a 6-atom Mg cluster on the β-Si3N4(10-10) surface terminated by 4.5 NH2 and 4.5 NH per nm² (most favorable stacked or standing-up configuration) was studied in r²SCAN+rVV10, where its shortest Mg-Mg distance in the cluster equals 2.91 angstrom, its d_min to surface N equals 2.15 angstrom, its net Bader charge of the cluster equals 0.51 e, its Σm_Hirshfeld over the cluster atoms (spin only) equals 0.1 μ_B and its cluster–support adhesion energy, E_adh (gas-phase cluster fixed in the adsorbed geometry as reference, positive for binding) equals 2.93 eV. Within r²SCAN+rVV10, Mg ad-cluster of 3 atoms on Cu(100) (most favorable lying-down configuration) is found to have a shortest Mg-Mg distance in the cluster of 3.44 angstrom, a d_min to surface Cu of 2.54 angstrom, a net Bader charge of the cluster of 3.19 e, a Σm_Hirshfeld over the cluster atoms (spin only) of 0.0 μ_B and a cluster–support adhesion energy, E_adh (gas-phase cluster fixed in the adsorbed geometry as reference, positive for binding) of 6.03 eV. Within r²SCAN+rVV10, Mg6 cluster adsorbed on clean TiC(100) (most favorable lying-down configuration) is found to have a shortest Mg-Mg distance in the cluster of 2.90 angstrom, a d_min to surface C of 2.16 angstrom, a Σm_Hirshfeld over the cluster atoms (spin only) of 0.0 μ_B and a cluster–support adhesion energy, E_adh (gas-phase cluster fixed in the adsorbed geometry as reference, positive for binding) of 8.68 eV. Mg ad-cluster of 5 atoms on Mo(110) (most favorable stacked or standing-up configuration) was studied in r²SCAN+rVV10, where its shortest Mg-Mg distance in the cluster equals 2.95 angstrom, its d_min to surface Mo equals 2.71 angstrom, its net Bader charge of the cluster equals 3.86 e, its Σm_Hirshfeld over the cluster atoms (spin only) equals 0.0 μ_B and its cluster–support adhesion energy, E_adh (gas-phase cluster fixed in the adsorbed geometry as reference, positive for binding) equals 8.90 eV. a 3-atom Mg cluster on monolayer 1T-SnS2 (lowest form found, including any reaction with the surface) was studied in r²SCAN+rVV10 (remark: it reacts with the surface, and a lower structure may well be missing), where its shortest Mg-Mg distance in the cluster equals 3.54 angstrom, its d_min to surface S equals 2.37 angstrom, its net Bader charge of the cluster equals 4.97 e, its Σm_Hirshfeld over the cluster atoms (spin only) equals 0.0 μ_B and its cluster–support adhesion energy, E_adh (gas-phase cluster fixed in the adsorbed geometry as reference, positive for binding) equals 8.71 eV.